{"compound": "cubic diamond (C)", "system": "substitutional boron (B_C), defects of charge -1 at 1 × 10²⁰ cm⁻³, no scattering by free electrons or holes", "method": "PBEsol (partly with r2SCAN force constants) + T-matrix and Boltzmann transport", "remark": "the same calculation in r2SCAN missed its lab check on dopants that give free carriers", "κ_lat at 300 K with the defects modeled as pure mass disorder [W/m·K]": 2280, "phonon thermal conductivity at 300 K with defect-induced force-constant changes but no mass difference [W/m·K]": 2000}